LiSn2As3 [Cc] / r2SCAN+rVV10 / volume 26 Å3/atom
BeNi$_{32}$N$_{16}$ [I4/mmm], spin-restricted / r²SCAN / enthalpy of formation 0.1 eV atom⁻¹
Mg$_2$ZnS$_3$ [Cc] / r²SCAN / hydrogenic donor binding energy 81.7 meV / effective donor Bohr radius a$_D$ 12.7 Å / static dielectric constant for point-charge screening 7.0
BiIn$_2$Te$_3$ [Immm], F$_{i}$ defect / r2SCAN+rVV10 / E$_{bind}$ (single F interstitial) 2.55 eV / volume change on inserting one F atom 1.1 Å³ / change in the cell's net magnetic moment due to a single fluorine interstitial 0.00 μ_B
PbCu2Te3 [Imm2] / r2SCANh / volume 30 Å3/atom
Mn$_2$FeSi [F$\bar{4}$3m] / r²SCAN / enthalpy of formation -0.2 eV atom⁻¹
Co$_5$Ni$_4$(211) surface [I4/mmm] / r²SCAN / vacuum work function 4.5 eV
thortveitite-type Mg$_2$As$_2$O$_7$ [C2/m] / r2SCAN+U / crystallographic density D$_x$ 3.97 g/cc / formation energy with respect to competing phases -3 meV atom⁻¹; vs lab value: density = 4.004 g/cm³ (thortveitite type, X-ray density)